First-principles data

Ba3Sb2O6 (#2), p-type carriers by r2SCAN + SOC (remark: The holes are so heavy that they may hop rather than move in bands, which the calculation assumes) → S (900 K, doping 1e+18 cm⁻³) 715 μV/K, S (900 K, doping 1e+19 cm⁻³) 517 μV/K, S (900 K, doping 1e+20 cm⁻³) 317 μV/K, S (900 K, doping 1e+21 cm⁻³) 110 μV/K
SrYBS4 (P21/m) by r2SCAN (remark: has imaginary modes; without LO-TO splitting) → highest optical phonon frequency at Γ 648 cm^-1